Computed values

Within r²SCAN and HSE06, Ca<sub>2</sub>Cu<sub>3</sub>O<sub>5</sub> (Immm) (remark: has imaginary modes) is found to have a clamped-ion dielectric permittivity ε(∞) of 4.99, a refractive index of 2.23, a n<sub>max</sub> − n<sub>min</sub> of 0.370, a below-gap reflectance of 0.146, a clamped-ion polarisability of 15.3 Å³ per formula unit and a highest polar LO phonon frequency of 709 cm⁻¹.
Within r2SCAN, K2C2O4 (Pbam) is found to have a clamped-ion dielectric permittivity ε(∞) of 2.33, an ionic dielectric constant ε<sub>ion</sub> of 3.26, a refractive index of 1.53, a n<sub>max</sub> − n<sub>min</sub> of 0.169, a below-gap reflectance of 0.043 and a clamped-ion polarisability of 8.32 Å³ per formula unit.
HgAl<sub>2</sub>S<sub>4</sub> (Fd-3m) was studied in r2SCAN, where its clamped-ion dielectric permittivity ε(∞) equals 6.76, its ionic dielectric constant ε<sub>ion</sub> equals 6.63, its refractive index equals 2.60, its n<sub>max</sub> − n<sub>min</sub> equals 0.000, its below-gap reflectance equals 0.198 and its clamped-ion polarisability equals 21.6 Å³ per formula unit.
Ag2SiS3 (Cmc21) was studied in HSE06, where its clamped-ion dielectric permittivity ε(∞) equals 5.69, its refractive index equals 2.39, its n<sub>max</sub> − n<sub>min</sub> equals 0.060, its below-gap reflectance equals 0.167 and its clamped-ion polarisability equals 18.6 Å³ per formula unit.
Ba3Al2As4 (Pnma) was studied in r²SCAN and r²SCAN+rVV10, where its clamped-ion dielectric permittivity ε(∞) equals 8.52, its ionic dielectric constant ε<sub>ion</sub> equals 9.24, its refractive index equals 2.92, its n<sub>max</sub> − n<sub>min</sub> equals 0.100, its below-gap reflectance equals 0.240 and its clamped-ion polarisability equals 44.5 Å³ per formula unit.
SrNbAsO<sub>6</sub> (P312) was studied in r2SCAN, where its clamped-ion dielectric permittivity ε(∞) equals 3.79, its ionic dielectric constant ε<sub>ion</sub> equals 15.3, its refractive index equals 1.95, its n<sub>max</sub> − n<sub>min</sub> equals 0.316, its below-gap reflectance equals 0.103 and its clamped-ion polarisability equals 14.0 Å³ per formula unit.
Within HSE06, SrC<sub>2</sub>O<sub>2</sub>N<sub>2</sub> (R3c) is found to have a clamped-ion dielectric permittivity ε(∞) of 2.93, a refractive index of 1.71, a n<sub>max</sub> − n<sub>min</sub> of 0.287, a below-gap reflectance of 0.069 and a clamped-ion polarisability of 8.00 Å³ per formula unit.
Within r2SCAN, Nb12WO33 (C2) is found to have a clamped-ion dielectric permittivity ε(∞) of 5.08, an ionic dielectric constant ε<sub>ion</sub> of 38.3, a refractive index of 2.25, a n<sub>max</sub> − n<sub>min</sub> of 0.031, a below-gap reflectance of 0.148 and a clamped-ion polarisability of 87.8 Å³ per formula unit.
Mg<sub>2</sub>ZnCrN<sub>4</sub> (I-42m) was studied in HSE06, where its clamped-ion dielectric permittivity ε(∞) equals 5.87, its refractive index equals 2.42, its n<sub>max</sub> − n<sub>min</sub> equals 0.258, its below-gap reflectance equals 0.173 and its clamped-ion polarisability equals 13.8 Å³ per formula unit.
Bi<sub>2</sub>MgRuO<sub>6</sub> (P2<sub>1</sub>/c) was studied in r²SCAN and HSE06, where its clamped-ion dielectric permittivity ε(∞) equals 6.37, its ionic dielectric constant ε<sub>ion</sub> equals 33.5, its refractive index equals 2.52, its n<sub>max</sub> − n<sub>min</sub> equals 0.175, its below-gap reflectance equals 0.187 and its clamped-ion polarisability equals 19.0 Å³ per formula unit.
Within HSE06, MgC<sub>2</sub> (P4<sub>2</sub>/mnm) is found to have a clamped-ion dielectric permittivity ε(∞) of 3.83, a refractive index of 1.96, a n<sub>max</sub> − n<sub>min</sub> of 0.146, a below-gap reflectance of 0.105 and a clamped-ion polarisability of 4.43 Å³ per formula unit.
Within HSE06, La(HCO2)3 (R3m) is found to have a clamped-ion dielectric permittivity ε(∞) of 2.79, a refractive index of 1.67, a n<sub>max</sub> − n<sub>min</sub> of 0.018, a below-gap reflectance of 0.063 and a clamped-ion polarisability of 12.4 Å³ per formula unit.
β-HgCrO<sub>4</sub> was studied in HSE06, where its clamped-ion dielectric permittivity ε(∞) equals 4.20, its refractive index equals 2.05, its n<sub>max</sub> − n<sub>min</sub> equals 0.174, its below-gap reflectance equals 0.118 and its clamped-ion polarisability equals 11.1 Å³ per formula unit.
Within r2SCAN, Ca4O3F2 (C2/m) is found to have a clamped-ion dielectric permittivity ε(∞) of 2.81, an ionic dielectric constant ε<sub>ion</sub> of 6.21, a refractive index of 1.68, a n<sub>max</sub> − n<sub>min</sub> of 0.081, a below-gap reflectance of 0.064 and a clamped-ion polarisability of 12.4 Å³ per formula unit.
Mg5CdO6 (C2/m) was studied in r2SCAN, where its clamped-ion dielectric permittivity ε(∞) equals 3.35, its ionic dielectric constant ε<sub>ion</sub> equals 9.28, its refractive index equals 1.83, its n<sub>max</sub> − n<sub>min</sub> equals 0.005, its below-gap reflectance equals 0.086 and its clamped-ion polarisability equals 12.6 Å³ per formula unit.
C<sub>8</sub>H<sub>22</sub>Al<sub>2</sub>F<sub>2</sub>N<sub>2</sub>O<sub>8</sub>P<sub>2</sub> (P-1) was studied in HSE06, where its clamped-ion dielectric permittivity ε(∞) equals 2.23, its refractive index equals 1.49, its n<sub>max</sub> − n<sub>min</sub> equals 0.013, its below-gap reflectance equals 0.039 and its clamped-ion polarisability equals 29.2 Å³ per formula unit.
Within HSE06, Li<sub>4</sub>MoO<sub>5</sub> (P-1) is found to have a clamped-ion dielectric permittivity ε(∞) of 3.82, a refractive index of 1.95, a n<sub>max</sub> − n<sub>min</sub> of 0.117, a below-gap reflectance of 0.104 and a clamped-ion polarisability of 10.2 Å³ per formula unit.
double perovskite Sr<sub>2</sub>CaUO<sub>6</sub> was studied in HSE06, where its clamped-ion dielectric permittivity ε(∞) equals 3.58, its refractive index equals 1.89, its n<sub>max</sub> − n<sub>min</sub> equals 0.023, its below-gap reflectance equals 0.095 and its clamped-ion polarisability equals 16.8 Å³ per formula unit.
SrAl<sub>2</sub>SiO<sub>3</sub>N<sub>2</sub> (P2<sub>1</sub>2<sub>1</sub>2<sub>1</sub>) was studied in r2SCAN, where its clamped-ion dielectric permittivity ε(∞) equals 3.28, its ionic dielectric constant ε<sub>ion</sub> equals 7.33, its refractive index equals 1.81, its n<sub>max</sub> − n<sub>min</sub> equals 0.029, its below-gap reflectance equals 0.083 and its clamped-ion polarisability equals 11.6 Å³ per formula unit.
MnHfO<sub>4</sub> (P2/c) was studied in r²SCAN+U and HSE06, where its clamped-ion dielectric permittivity ε(∞) equals 5.89, its ionic dielectric constant ε<sub>ion</sub> equals 19.2, its refractive index equals 2.43, its n<sub>max</sub> − n<sub>min</sub> equals 0.194, its below-gap reflectance equals 0.173 and its clamped-ion polarisability equals 9.10 Å³ per formula unit.
Sc2(CN2)3 (R-3c) was studied in r2SCAN, where its clamped-ion dielectric permittivity ε(∞) equals 4.33, its ionic dielectric constant ε<sub>ion</sub> equals 6.90, its refractive index equals 2.08, its n<sub>max</sub> − n<sub>min</sub> equals 0.713, its below-gap reflectance equals 0.123 and its clamped-ion polarisability equals 18.6 Å³ per formula unit.
La<sub>3</sub>SbS<sub>6</sub> (Cmc2<sub>1</sub>) was studied in HSE06, where its clamped-ion dielectric permittivity ε(∞) equals 6.58, its refractive index equals 2.57, its n<sub>max</sub> − n<sub>min</sub> equals 0.279, its below-gap reflectance equals 0.193 and its clamped-ion polarisability equals 42.1 Å³ per formula unit.
Ag<sub>5</sub>O<sub>2</sub>(PO<sub>4</sub>)<sub>2</sub> (P-1) was studied in PBEsol+U (remark: has imaginary modes), where its clamped-ion dielectric permittivity ε(∞) equals 12.3, its refractive index equals 3.51, its n<sub>max</sub> − n<sub>min</sub> equals 2.463, its below-gap reflectance equals 0.310, its clamped-ion polarisability equals 43.9 Å³ per formula unit and its highest polar LO phonon frequency equals 1023 cm⁻¹.
C18H10Ca2CuO14 (P-1) was studied in r²SCAN+rVV10 and HSE06, where its clamped-ion dielectric permittivity ε(∞) equals 2.88, its ionic dielectric constant ε<sub>ion</sub> equals 3.57, its refractive index equals 1.70, its n<sub>max</sub> − n<sub>min</sub> equals 0.274, its below-gap reflectance equals 0.067 and its clamped-ion polarisability equals 41.8 Å³ per formula unit.